| Crystal | Space group | Functional | Holes' deformation potential [eV] |
|---|---|---|---|
| trimagnesium diantimonide | P-3m1 | strained cells' levels (r2SCAN, without spin-orbit coupling) | 3.8 |